First-principles data

When CuBiPCl (P3m1, trigonal) is calculated with LDA (remark: without LO-TO splitting), the highest-frequency Γ mode without LO–TO splitting is 432 cm⁻¹.

We ran PBE on TiGeO4 (Cmmm, orthorhombic) (remark: without LO-TO splitting) and found that its highest-frequency Γ mode without LO–TO splitting is 772 cm⁻¹.

When Al6P2AsSb3 (Pmm2, orthorhombic) is calculated with PET-OMAD-S (machine-learned potential) (remark: without LO-TO splitting), the highest-frequency Γ mode without LO–TO splitting is 403 cm⁻¹.

We ran PET-MAD-S 1.6 (machine-learned potential) on TaNb2C3 (Immm, orthorhombic) (remark: without LO-TO splitting) and found that its highest-frequency Γ mode without LO–TO splitting is 585 cm⁻¹.

When GeBi2SeTe3 (Imm2) is calculated with PBEsol (remark: without LO-TO splitting), the highest-frequency Γ mode without LO–TO splitting is 195 cm⁻¹.

We ran PBE on Cu2ScGaO4 (P-3m1) (remark: without LO-TO splitting) and found that its highest-frequency Γ mode without LO–TO splitting is 713 cm⁻¹.

When Ga2NP (P-4m2, tetragonal) ([100] axis strained uniaxially by -3.6%) is calculated with PBE (remark: without LO-TO splitting), the highest-frequency Γ mode without LO–TO splitting is 497 cm⁻¹.

We ran PBEsol on Ge2SeTe (P4/mmm) (at 1.5 GPa) (remark: without LO-TO splitting) and found that its highest-frequency Γ mode without LO–TO splitting is 115 cm⁻¹.

We ran MACE-MPA-0 (machine-learned potential) on half-Heusler LiMgBi (F-43m, cubic) (remark: without LO-TO splitting) and found that its highest-frequency Γ mode without LO–TO splitting is 233 cm⁻¹.

When In2GaAlSb4 (P-42m, tetragonal) is calculated with PBE (remark: without LO-TO splitting), the highest-frequency Γ mode without LO–TO splitting is 283 cm⁻¹.

We ran PET-OMat-S (machine-learned potential) on L12 ScPd3 (remark: without LO-TO splitting) and found that its highest-frequency Γ mode without LO–TO splitting is 196 cm⁻¹.

When GaCu2 (I4/mmm) is calculated with PET-MAD-S 1.6 (machine-learned potential) (remark: without LO-TO splitting), the highest-frequency Γ mode without LO–TO splitting is 204 cm⁻¹.

When Al4PAs2Sb (Pmm2, orthorhombic) is calculated with PBE (remark: without LO-TO splitting), the highest-frequency Γ mode without LO–TO splitting is 403 cm⁻¹.

We ran SevenNet-l3i5 (machine-learned potential) on InAuO (P-42m, tetragonal) (remark: without LO-TO splitting) and found that its highest-frequency Γ mode without LO–TO splitting is 524 cm⁻¹.

We ran PBE on rock-salt HfN (Fm-3m, cubic) (in the HfC lattice) (remark: without LO-TO splitting) and found that its highest-frequency Γ mode without LO–TO splitting is 416 cm⁻¹.

We ran CHGNet 0.3.0 (machine-learned potential) on a sheet of VTe2 (remark: without LO-TO splitting) and found that its highest-frequency Γ mode without LO–TO splitting is 229 cm⁻¹.